Calculated properties

A Cu–Ca defect pair (Cu_i–Ca_Al) in corundum (Al2O3) (charge +2, spin 1, about C1 symmetry, nucleus: Ca with 6 O at 2.05 to 2.33 Å, part of the defect, 3.88 Å from the atom with the most spin) was studied in r²SCAN on HSE06 geometries (remark: the isotropic part lacks core polarization), where its isotropic hyperfine coupling constant a_iso of ⁴³Ca equals -0.26 MHz and its anisotropic ⁴³Ca hyperfine constant b (A∥ = a + 2b) equals -0.38 MHz.
A vacancy–La defect pair (VO–LaZr) in m-ZrO2 (charge +2, spin 1/2, on the O site with 3 Zr at a mean 2.09 Å, about C1 symmetry, nucleus: Zr with 7 O at 2.07 to 2.22 Å, 4.37 Å from the atom with the most spin) was studied in r²SCAN on HSE06 geometries, where its ⁹¹Zr quadrupole coupling constant CQ equals -40.0 MHz and its Voronoi spin population of the atom equals 0.000 electrons.
Within HISS, an O vacancy (V_O) near the interface in La-doped HfO2 on SiO2 on Si(001) (1.0 Å into the amorphous HfO2 from interface 2, the first interface of SiO2 with HfO2, total charge +1, reaction: H in the O vacancy → the vacancy + H on a nearby anion) (remark: one path at one site in one model; an end point may not be fully relaxed; may include a change elsewhere in the stack; the path dips below its start; not checked against measurements) is found to have an Ea,fwd of 1.48 eV and an energy of the final state relative to the initial state of 0.74 eV.
The band of the antisymmetric Mo-F stretch of F bonded to Ir and Mo (one mode per cell) at the reacting site after the step MoF6 → MoF5* + F* on bare (111)-oriented Ir (1.0 nm² surface cell) was studied in PBEsol (remark: the product may have lower forms), where its mean internuclear distance r of the bonds taking part in the stretch equals 2.130 Å.
Zr diffusing by the vacancy mechanism in TaN (space group No. 189) (substitutional on the Ta site, paired with V_Ta) was studied in PBEsol on r²SCAN geometries (remark: not checked against measurements; activation energies built on it missed their lab check), where its migration barrier within the (001) plane equals 3.68 eV, its upper bound on the migration barrier for three-dimensional diffusion equals 4.17 eV and its highest saddle-point energy for solute jumps, relative to the most stable solute–vacancy pair equals 2.83 eV.
Within HSE06, Pt on Si's site with added H near the interface of SiO2 on Si0.75Ge0.25(001) strained to Si (3.4 Å deep in Si0.75Ge0.25, measured from interface 1) (remark: one site in one model) is found to have a total spin moment in charge state -1 of 0.00 μ_B.
An O atom (bonded to 2 In and 1 Zn; 1.77 Å from the defect) at interstitial H (charge +1; as a hydroxyl; nearest metals Zn at 2.3 Å, In at 2.4 Å, In at 2.4 Å, In at 2.6 Å and In at 3.7 Å) in amorphous ternary oxide containing indium and zinc in a mole ratio of 5 to 1 was studied in r2SCAN (remark: such values missed their lab check; a learned potential made the glass), where its electric quadrupole coupling constant C_Q of the O-17 nucleus equals 4.12 MHz and its electric-field-gradient (EFG) asymmetry η equals 0.18.
Within r2SCAN, a Ga atom (bonded to 5 O; 3.68 Å from the defect) at an O vacancy (charge +2; the missing O was bonded to 3 Ga; nearest metals Ga at 2.1 Å, Ga at 2.4 Å, Ga at 2.5 Å, In at 3.2 Å and Ga at 3.3 Å) in amorphous In-Ga oxide (In:Ga = 1:2) (remark: such values missed their lab check; a learned potential made the glass) is found to have a ⁷¹Ga quadrupole coupling constant (C_Q) of -18.9 MHz and an electric-field-gradient (EFG) asymmetry η of 0.54.